Crystal & Symmetry & Case & measured & Functional & Remark & Result \\
\hline
orthorhombic bismuth(III) sulfide & - & under biaxial strain of +0.75% in the (100) plane & - & rVV10 & - & lowest optical phonon at the zone centre (negative if imaginary) 15.64 cm⁻¹ \\
MgAgNiAl & F-43m & - & - & DFT-PBEsol & - & volume 14.5 Å³ per atom \\
RbSnInBr4Cl2 & C2, no. 5 & - & - & hybrid DFT (HSE06) & - & volume 38.1 Å³ per atom \\
Mg2Y3Al & P-3m1, no. 164 & - & - & optB86b-vdW & - & volume 25.3 Å³ per atom \\
BaCu2 & Fd-3m, no. 227 & cell parameters taken from BaPd2 & - & DFT (LDA) & - & density of states within about 0.2 eV of the Fermi level 0.342 states/eV per atom \\
Mo2Cr3Fe & R-3m & +1.5% uniaxial strain along [11-20] & - & DFT (r2SCAN) & - & volume 12.7 Å³ per atom \\
Li4Ta3NbO12 & Im-3m, no. 229 & - & - & vdW-DF2 & doubtful & hole mass (harmonic mean over directions) 1.765 m_e \\
LaTe2 & C2/m & -0.75% uniaxial strain along [100] & - & hybrid DFT (HSE06) & - & calculated smallest direct gap 1.448 eV \\
wurtzite cadmium(II) oxide & - & starting from the wurtzite structure & CdO (Fm-3m): smallest direct gap 2.26 eV (polycrystal, optical, degenerate n-type, annealed at 900 C, Burstein-shifted, photocurrent spectroscopy) & hybrid DFT (HSE06) & - & calculated smallest direct gap 1.124 eV \\
rock-salt SrO & Fm-3m & +2.4% biaxial strain in the (110) plane & - & PET-OMAD-S (machine-learned potential) & - & energy relative to the unstrained cell 10.45 meV/atom; mean in-plane stress, positive in tension 4.072 GPa \\
ZrVW2N2 & Amm2, no. 38 & cell parameters taken from ZrTiW2N2 & - & r2SCAN+SOC & - & density of states within about 0.2 eV of the Fermi level 0.614 states/eV per atom \\
Na4LiI5 & Immm, no. 71 & - & - & GW (G0W0 from r2SCAN) & - & calculated smallest direct gap 5.964 eV \\